First-principles data

Formula & Symmetry & System & Functional & Theoretical bandgap energy [eV] \\
\hline
rubidium germyl (RbGeH$_{3}$) & No. 160 & at the lattice parameters of CsGeH$_{3}$ & HLE17 & 2.93 \\